First-principles data

At the HSE06 level, the Sn_V defect (7-fold site) in V2NiO6 [Amm2, no. 38] (substituted fraction x = 1/8) shows a calculated widest gap near the Fermi level of 1.261 eV, a calculated gap between filled and empty levels of 0.679 eV, a net spin moment of the cell of 7 μB and a largest spin moment on one atom of 1.701 μB.
According to HSE06, Se substituting for P in GaAl2PSb2 [Cm] (1 in 6) has a calculated widest gap near the Fermi level of 1.248 eV and a calculated gap between filled and empty levels of 0.000 eV.